r2SCAN+rVV10 gives a single oxygen atom adsorbed on the clean α-Al2O3(1-102) surface (areal density of adsorbates: 0.82 nm⁻²) a shortest bond from adsorbate O to surface Al of 1.77 Å and a shortest bond from adsorbate O to surface O of 1.51 Å.